hybrid DFT (HSE06) run on InBSb2 (11-20) surface in #156, t_film = 6.1 Å finished: calculated minimum direct band gap = 0.713 eV
HISS run on Ge2ZrF8 in C2/m, sheet, 1 layer finished: calculated minimum direct band gap = 6.692 eV
BLYP run on zinc-blende CuI (110) surface, t_film = 8.4 Å finished: calculated minimum direct band gap = 1.806 eV [lab value: bulk CuI (zincblende, F-43m): band gap = 3.1 eV]
WC run on AlBiO3 (001) surface in #54, t_film = 19.6 Å finished: calculated minimum direct band gap = 2.084 eV
hybrid DFT (HSE06) run on AlSc3N4 (010) surface in #59, t_film = 11.1 Å finished: calculated minimum direct band gap = 1.526 eV
r2SCAN+D3(BJ) run on Ba2HfOS3 in Immm, (010) surface, 7.5 Å film finished: calculated minimum direct band gap = 1.534 eV
DFT (PBEsol) run on HfGeO4 (101) surface in #88, t_film = 13.2 Å finished: calculated minimum direct band gap = 3.505 eV
hybrid DFT (HSE06) run on Y2HfO5 in Cmcm, (001) surface, 16.1 Å film finished: calculated minimum direct band gap = 4.341 eV
HSEsol run on CuGe2As3 in Cc, (010) surface, 11.9 Å film (remark: doubtful: the gap is so narrow that the bands may be crossed or inverted) finished: calculated minimum direct band gap = 0.585 eV
hybrid DFT (HSE06) run on ZnCd4S5 (100) surface in #44, t_film = 8.1 Å finished: calculated minimum direct band gap = 2.796 eV
hybrid DFT (HSE06) run on SnGeSe2 in #11 finished: calculated minimum direct band gap = 1.356 eV
HSE06+D3 run on HfP2O6F2 in P-3m1, sheet, 1 layer finished: calculated minimum direct band gap = 6.813 eV
SCAN+rVV10 run on SrGeN2 (001) surface in #14, t_film = 13.1 Å finished: calculated minimum direct band gap = 1.831 eV
hybrid DFT (HSE06) run on Hg3CdMgS5 (11-20) surface in #160, t_film = 8.3 Å finished: calculated minimum direct band gap = 2.110 eV
hybrid DFT (HSE06) run on AuCuCs2Cl6 (100) surface in #139, t_film = 10.7 Å finished: calculated minimum direct band gap = 1.674 eV
hybrid DFT (HSE06) run on RbScO2, (110) film, about 10 Å thick (on the ordered crystal's own axes), with Cs for the outermost Rb finished: calculated minimum direct band gap = 3.768 eV
HISS run on ZrCuNaTe3 (100) surface in #62, t_film = 7.4 Å finished: calculated minimum direct band gap = 0.763 eV
N12-SX run on TaLaO4 (001) surface in #88, t_film = 8.6 Å finished: calculated minimum direct band gap = 5.984 eV
HISS run on CsIF6 in R-3 finished: calculated minimum direct band gap = 5.814 eV
hybrid DFT (HSE06) run on SnSr2S3 (001) surface in #15, t_film = 11.9 Å finished: calculated minimum direct band gap = 2.644 eV
GLLB-SC run on 1T-SnSSe, 2D sheet, thickness of 2 layers finished: calculated minimum direct band gap = 2.060 eV
DFT (r2SCAN) run on Ba5SSe4 (100) surface in #71, t_film = 4.6 Å finished: calculated minimum direct band gap = 2.918 eV
r2SCAN+SOC run on SrKSb in #194 finished: calculated minimum direct band gap = 1.023 eV
sX-LDA run on ZnMgS2 (010) surface in #26, t_film = 20.3 Å finished: calculated minimum direct band gap = 3.351 eV